Computed values

Calculations on Fe6GaGe [P-6m2] with r²SCAN yield a width of the hyperbolic frequency range of 0.00 eV and a mean ε2 over 800–2500 nm (interband only, no Drude term) of 36.
Calculations on CaYSn6 [P4/mmm] with r²SCAN yield a width of the hyperbolic frequency range of 0.00 eV and a mean ε2 over 800–2500 nm (interband only, no Drude term) of 69.
Calculations on YAg2Zn [Cmcm] with r²SCAN yield a width of the hyperbolic frequency range of 0.00 eV and a mean ε2 over 800–2500 nm (interband only, no Drude term) of 40.
Calculations on Sr2RhPt3In4 [P-4m2] with r²SCAN yield a width of the hyperbolic frequency range of 0.00 eV and a mean ε2 over 800–2500 nm (interband only, no Drude term) of 46.
With r²SCAN, we obtain for Mg5ZnIn4 [P4/mmm] a width of the hyperbolic frequency range of 0.00 eV and a mean ε2 over 800–2500 nm (interband only, no Drude term) of 27.
Calculations on SrAg3Zn [P63/mmc] with r²SCAN yield a width of the hyperbolic frequency range of 0.00 eV and a mean ε2 over 800–2500 nm (interband only, no Drude term) of 36.
Calculations on Hf2ZrNbN [P4/mmm] with r²SCAN yield a width of the hyperbolic frequency range of 0.00 eV and a mean ε2 over 800–2500 nm (interband only, no Drude term) of 33.
With r²SCAN, we obtain for GdSnGe [Cmcm] a width of the hyperbolic frequency range of 0.00 eV and a mean ε2 over 800–2500 nm (interband only, no Drude term) of 28.